DFT results

formula; system; method; remark; result
amorphous 3:2:1 indium-gallium-zinc oxide; In atom (bonded to 6 O at 2.11 to 2.32 Å), defect-free, quenched sample 2; LAK on r2SCAN geometries; "such values missed their lab check, which had only other elements; a learned potential made the glass"; ¹¹⁵In NMR quadrupolar coupling parameter C_Q 210 MHz
amorphous In-Ga oxide (In:Ga = 1:5); "In atom (bonded to 5 O and 1 H; to 6 O without the defect; 1.98 Å from the defect) at an O vacancy holding one H (charge +1; as H on metal; the missing O was bonded to 1 In and 3 Ga; nearest metals Ga at 2.0 Å, In at 2.3 Å, Ga at 2.4 Å, Ga at 2.9 Å and In at 3.6 Å)"; r2SCAN; "such values missed their lab check, which had only other elements; a learned potential made the glass"; "¹¹⁵In NMR quadrupolar coupling parameter C_Q 139 MHz; EFG asymmetry parameter η 0.63"